Simulation summary

Within r2SCAN, a substitutional Pb impurity at the In site in rhombohedral Pd<sub>4</sub>In<sub>3</sub> in No. 148 (1/12 substitution) is found to have a unit-cell edge length a of 12.29 Å, a cell length c of 5.591 Å, a doped-site bond distance d<sub>avg</sub>, averaged over the 14 nearest neighbours of 3.088 Å and a relative change in volume per atom of 1.374 %. A substitutional Ru impurity at the Mg site in orthorhombic magnesium tetraboride (MgB<sub>4</sub>) in No. 62 (1/8 substitution) was studied in r2SCAN, where its unit-cell edge length a equals 5.446 Å, its b equals 4.377 Å, its cell length c equals 7.457 Å, its doped-site bond distance d<sub>avg</sub>, averaged over the 5 nearest neighbours equals 2.308 Å and its relative change in volume per atom equals 0.077 %. A substitutional Nb impurity at the Zr site (13-fold site) in monoclinic Zr<sub>3</sub>Ni<sub>2</sub>Si<sub>4</sub> in No. 12 (1/9 substitution) was studied in r2SCAN, where its unit-cell edge length a equals 9.716 Å, its b equals 3.890 Å, its cell length c equals 7.632 Å, its doped-site bond distance d<sub>avg</sub>, averaged over the 13 nearest neighbours equals 2.837 Å and its relative change in volume per atom equals -1.156 %. A substitutional Pd impurity at the Pt site in tetragonal Ta<sub>4</sub>Pt in No. 87 (1/5 substitution) was studied in r2SCAN, where its unit-cell edge length a equals 7.142 Å, its cell length c equals 3.407 Å, its doped-site bond distance d<sub>avg</sub>, averaged over the 14 nearest neighbours equals 3.021 Å and its relative change in volume per atom equals 0.037 %. Within r2SCAN, a substitutional Cd impurity at the In site in rhombohedral SrAu<sub>2</sub>In in No. 166 (1/8 substitution) is found to have a unit-cell edge length a of 4.760 Å, a cell length c of 15.48 Å, a doped-site bond distance d<sub>avg</sub>, averaged over the 6 nearest neighbours of 2.826 Å and a relative change in volume per atom of -0.266 %. Within PBEsol, CoCrP2 in Pmc21 is found to have a unit-cell edge length a of 3.096 Å, a b of 5.747 Å and a cell length c of 5.163 Å. A substitutional vanadium impurity at the W site in rhombohedral WSi<sub>4</sub>C<sub>5</sub> in No. 160 (1/4 substitution) was studied in r2SCAN, where its unit-cell edge length a equals 3.094 Å, its cell length c equals 39.13 Å, its doped-site bond distance d<sub>avg</sub>, averaged over the 4 nearest neighbours equals 1.963 Å and its relative change in volume per atom equals -0.507 %. Within r2SCAN, a substitutional Pb impurity at the Sn site in orthorhombic strontium tin oxide (SrSnO<sub>3</sub>) in No. 63 (1/6 substitution) is found to have a unit-cell edge length a of 3.210 Å, a b of 10.81 Å, a cell length c of 7.745 Å, a doped-site bond distance d<sub>avg</sub>, averaged over the 6 nearest neighbours of 2.191 Å and a relative change in volume per atom of 1.551 %. Within r2SCAN, a substitutional Zn impurity at the Ni site in hexagonal Y<sub>2</sub>NiGe<sub>3</sub> in No. 191 (1/4 substitution) is found to have a unit-cell edge length a of 8.181 Å, a cell length c of 4.095 Å, a doped-site bond distance d<sub>avg</sub>, averaged over the 3 nearest neighbours of 2.358 Å and a relative change in volume per atom of 0.989 %. Rb replacing Na in Na2RuF6 in P-31m (1-in-6 replacement) was studied in r2SCAN, where its unit-cell edge length a equals 5.561 Å, its cell length c equals 4.563 Å, its doped-site bond distance d<sub>avg</sub>, averaged over the 6 nearest neighbours equals 2.684 Å and its relative change in volume per atom equals 3.896 %. A substitutional Al impurity at the Mg site in tetragonal SrMg<sub>2</sub>Rh<sub>2</sub> in No. 139 (1/10 substitution) was studied in r2SCAN, where its unit-cell edge length a equals 4.328 Å, its cell length c equals 11.08 Å, its doped-site bond distance d<sub>avg</sub>, averaged over the 4 nearest neighbours equals 2.488 Å and its relative change in volume per atom equals -1.143 %. Ni substituting for Au (8-fold site) in CaAu5 in P6/mmm (1 in 30) was studied in r2SCAN, where its unit-cell edge length a equals 5.542 Å, its cell length c equals 4.605 Å, its doped-site bond distance d<sub>avg</sub>, averaged over the 8 nearest neighbours equals 2.644 Å and its relative change in volume per atom equals -1.384 %. rhombohedral MgYSc<sub>2</sub>Cu<sub>4</sub> in No. 166 was studied in r2SCAN, where its unit-cell edge length a equals 4.554 Å and its cell length c equals 23.54 Å. Within r2SCAN, a substitutional Cl impurity at the O site (3-fold site) in rhombohedral InMn<sub>2</sub>GaO<sub>6</sub> in No. 146 (1/24 substitution) is found to have a unit-cell edge length a of 5.183 Å, a cell length c of 14.19 Å, a doped-site bond distance d<sub>avg</sub>, averaged over the 3 nearest neighbours of 2.332 Å and a relative change in volume per atom of 3.794 %. A substitutional Ca impurity at the Mo site in A15 trimolybdenum silicide in No. 223 (1/24 substitution) was studied in r2SCAN, where its unit-cell edge length a equals 4.907 Å, its doped-site bond distance d<sub>avg</sub>, averaged over the 14 nearest neighbours equals 2.888 Å and its relative change in volume per atom equals 1.376 %. Within r2SCAN, Cr substituting for Cu in L11 PtCu in R-3m (1 in 16) is found to have a unit-cell edge length a of 2.730 Å, a cell length c of 12.72 Å, a doped-site bond distance d<sub>avg</sub>, averaged over the 12 nearest neighbours of 2.705 Å and a relative change in volume per atom of 0.549 %.